Calculated properties

When the (11-20) surface of K2CuIrH6 in P-3m1, trigonal (5.6 Å film) is calculated with HSEsol, the computed Eg is 2.87 eV.